Calculated properties

Crystal	Space group	Functional	Result
MgRhCuIn	Pmmm	r²SCAN	unscreened plasma frequency 5.97 eV; square root of the mean-square Fermi velocity 7.20 ×10⁵ m/s; ρ0λ product 10.5 ×10⁻¹⁶ Ω m²; ωp,min 5.11 eV; largest principal plasma frequency 6.39 eV; ρλ product along the best axis 9.37 ×10⁻¹⁶ Ω m²
MnFe2Ir5	Pbam	r²SCAN	average volume of manganese atoms by Bader partitioning 9.5 Å^3; average volume of iron atoms by Bader partitioning 9.4 Å^3; average volume of iridium atoms by Bader partitioning 16.2 Å^3
Sc2Zn17	No. 166	r²SCAN	wavelength of the reflectance dip 580 nm; R at the reflectance dip 56 %
Cu6Zn5Ga	Cmmm	r²SCAN	Cu–Zn nearest-neighbor distance 2.52 angstrom; Cu–Ga nearest-neighbor distance 2.53 angstrom
Y6Pt2Al	No. 71	r²SCAN	density of states at the Fermi energy 0.74 per eV per atom
C7H16NPSi	No. 11	r²SCAN+rVV10	n-type DOS effective mass 6.7 m_e; effective density of states in the conduction band at 300 K 4.4e+20 cm^-3; energy of the next conduction band above the lowest one 0.00 eV; effective mass (holes) 4.1 m_e; density of states effective mass of holes 4.4 m_e; effective density of states at the valence band edge at 300 K 2.3e+20 cm^-3
ZnSbO2Br	No. 11	r²SCAN+rVV10	effective electron mass at 10° to the a direction 0.51 m_e; electron m* at 10° relative to the a–b plane normal 0.74 m_e; b-axis electron effective mass 3.7 m_e
La2Pd5Sn	I4mm	r²SCAN	5d-projected local density of states at the Fermi level per eV per lanthanum atom 0.086; 4f-projected local density of states at the Fermi level per eV per lanthanum atom 0.019; 4d-projected local density of states at the Fermi level per eV per palladium atom 0.044; 5s-projected local density of states at the Fermi level per eV per tin atom 0.032; 5p-projected local density of states at the Fermi level per eV per tin atom 0.29
BaPd5Si3	No. 63	r²SCAN	volume-specific absorption cross-section σ_abs/V of a small sphere in H₂O (400–700 nm) 22 μm²/μm³; volume-specific absorption cross-section σ_abs/V of a small sphere in H₂O (700–1350 nm) 5.4 μm²/μm³
NH4VO2(SO4)·3H2O	No. 4	r²SCAN + SOC	electronic band gap at the r2SCAN+SOC level 3.30 eV
Y3NiAl2	No. 62	r²SCAN	ΔHf -0.41 eV/atom
ordered Ta1.5Nb0.5W	No. 123	r²SCAN	shear modulus μ 59.7 GPa; Young's modulus E 165 GPa; Poisson's ratio 0.38; theoretical density 16.1 g/cm^3; K 226 GPa; A^U 0.19
Sr2NbVO6	I4/m	r²SCAN+U	11 component of the elastic stiffness tensor in Voigt notation 302 GPa; 12 component of the elastic stiffness tensor in Voigt notation 94.0 GPa; 13 component of the elastic stiffness tensor in Voigt notation 108 GPa; 33 component of the elastic stiffness tensor in Voigt notation 311 GPa; 44 component of the elastic stiffness tensor in Voigt notation 75.9 GPa; 66 component of the elastic stiffness tensor in Voigt notation 126 GPa
Bi4Sb2S9	No. 15	r²SCAN+rVV10 shifted to the HSE06 gap	refractive index n (λ → ∞) 3.16; clamped-ion dielectric permittivity ε(∞) 9.96; optical constant n at 589 nm 3.78; Δn (long-wavelength limit) 0.213; Δn at 589 nm 0.458; photon energy hν at the 1 per micron onset of direct absorption 2.32 eV
Sr2MnN3	No. 64	r²SCAN	effective mass of electrons 1.80 m_e
Hf6MnSn2	No. 189	r²SCAN	average on-site plus induced spin moment μs per Mn 2.7 μB